{"formula": "Ta₂CrS₅Se", "sg": "No. 8", "case": "two-dimensional (2D) nanosheet, 1 monolayer", "xc": "rVV10", "energy of cleavage [J/m2]": 0.43}
{"formula": "LaPdAlGaGe", "sg": "No. 5", "xc": "mBEEF", "average DOS within approximately ±0.4 eV of the Fermi level [states/eV per atom]": 0.262}
{"formula": "BaInTeO₆ (112̄0) surface", "sg": "No. 149", "case": "d_slab = 5.5 Å", "xc": "r²SCAN", "calculated band gap [eV]": 0.00}
{"formula": "Ba2CN2Br2", "sg": "C2/m", "case": "(010) surface, 9.2 Å film", "xc": "HSE", "surface formation energy [J/m2]": 0.30}
{"formula": "Cs₂Sb₂Al₂O₇ (101̄1) surface", "sg": "No. 164", "case": "d_slab = 8.7 Å", "xc": "TASK", "ionization energy [eV]": 4.31}
{"formula": "Cd₄S₃Se", "sg": "No. 6", "case": "V_Cd⁰ center (site 2 of 4), 32-atom supercell, referenced to the pure elements", "xc": "GGA-PBEsol", "formation energy E_f [eV]": 3.98}
{"formula": "Y₄PtIn₃ (110) surface", "sg": "No. 123", "case": "d_slab = 10.0 Å", "xc": "HSE", "remark": "doubtful: it includes the strain energy of another functional's geometry", "surface formation energy [J/m2]": 0.92}
{"formula": "InGa₄AlP₆", "sg": "No. 25", "case": "Sn_Ga center (site 2 of 4), 1 of 8 replaced", "xc": "BLYP+D3", "remark": "doubtful: it includes the strain energy of another functional's geometry", "energy of substitution [eV]": 1.97}
{"formula": "Ba3Sr3S2Te2Se2", "sg": "P2/m", "xc": "GGA-PBEsol", "electron effective mass [m0]": 0.36}
{"formula": "Al₃InS₄", "sg": "No. 6", "xc": "GGA-PBEsol", "vt (polycrystal) [km/s]": 2.525, "elastic-constant Debye temperature TD [K]": 300.7}
{"formula": "AuZn2Ga", "sg": "P4/mmm", "xc": "r2SCAN+SOC", "calculated band gap [eV]": 0.00}
{"formula": "Ta₂W₂S₇Se", "sg": "No. 8", "case": "As_S center (site 7 of 7), 1 of 21 replaced", "xc": "HSE12s", "average DOS within approximately ±0.4 eV of the Fermi level [states/eV per atom]": 0.245}